DFT results

| Compound | Case | Functional | Remark | Result |
|---|---|---|---|---|
| bare ruthenium(0001) | reaction Ru(tmm)(CO)3 → Ru(tmm)(CO)3* (between the inhibitors; Ru(tmm)(CO)3 = tricarbonyl(trimethylenemethane)ruthenium) at a full inhibitor layer of (dimethylamino)trimethylsilane (bound by SiMe3(NMe2) → SiC5H14N* + ½ H2; 1.9 per nm²), at a gas pressure of 10 Pa, in a 1.57 nm² simulation cell | transition-state theory on r²SCAN+rVV10 | not checked against measurements; from a constrained structure, not a true saddle; the inhibitors move aside, over an unknown barrier; the top may be a constrained point on the way into the layer; with estimated vibrations | log10 of the net rate per site in s⁻¹ at 150 °C, ignoring competing reactions -12.5; log10 of the net rate per site in s⁻¹ at 250 °C, ignoring competing reactions -10.4; log10 of the net rate per site in s⁻¹ at 350 °C, ignoring competing reactions -9.0 |
| amorphous SiO2 with 4.1 OH/nm² | reaction [C4H12NSi]* + Mo(PhEt)2 → [C4H12NSi]Mo(PhEt)* + PhEt (Mo(PhEt)2 = bis(ethylbenzene)molybdenum) at a full inhibitor layer of bis(dimethylamino)dimethylsilane (bound by SiMe2(NMe2)2 + H* → SiC4H12N* + C2H7N; 2.1 per nm²), less one molecule per cell,, at a gas pressure of 10 Pa, in a 1.45 nm² simulation cell | transition-state theory on r²SCAN+rVV10 | not checked against measurements; a lower path may exist; from a constrained structure, not a true saddle; one patch of a glass that a learned potential made; the reference layer relaxed to a lower form; the slab has a lower form; with estimated vibrations | log10 of the net rate per site in s⁻¹ at 150 °C, ignoring competing reactions -22.5; log10 of the net rate per site in s⁻¹ at 250 °C, ignoring competing reactions -18.6; log10 of the net rate per site in s⁻¹ at 350 °C, ignoring competing reactions -15.9 |
| amorphous HfO2 with 6.7 OH/nm² | reaction O-[C3H9Si]* + HfCpCl3 → O-Hf(C5H5)Cl2* + [C3H9Si]Cl (HfCpCl3 = trichloro(cyclopentadienyl)hafnium) at a full inhibitor layer of (dimethylamino)trimethylsilane (bound by SiMe3(NMe2) + H* → SiC3H9* + C2H7N; 2.5 per nm²), at a gas pressure of 10 Pa, in a 1.19 nm² simulation cell | transition-state theory on rev-vdW-DF2//r²SCAN+rVV10 | not checked against measurements; from a constrained structure, not a true saddle; one patch of a glass that a learned potential made; the products lie above the transition state; with estimated vibrations | log10 of the net rate per site in s⁻¹ at 150 °C, ignoring competing reactions -5.0; log10 of the net rate per site in s⁻¹ at 250 °C, ignoring competing reactions -4.5; log10 of the net rate per site in s⁻¹ at 350 °C, ignoring competing reactions -4.0 |
| a-Si3N4 with an areal density of 4.3 per nm² for NH2 and 4.3 per nm² for NH | reaction N-H* + MoCp2H2 → N-MoH2(C5H5)* + CpH (MoCp2H2 = bis(cyclopentadienyl)dihydridomolybdenum), at a gas pressure of 10 Pa, in a 1.16 nm² simulation cell | transition-state theory on HSE06-D3(BJ)//r²SCAN+rVV10 | r2SCAN+rVV10 missed its lab check on sticking probabilities; its edge-sharing tetrahedra may be unusually reactive; one patch of a glass that a learned potential made; the slab has a lower form | log10 of the net rate per site in s⁻¹ at 150 °C, ignoring competing reactions -17.9; log10 of the net rate per site in s⁻¹ at 250 °C, ignoring competing reactions -14.8; log10 of the net rate per site in s⁻¹ at 350 °C, ignoring competing reactions -12.6; log10 of the net rate per site in s⁻¹ at 450 °C, ignoring competing reactions -11.1 |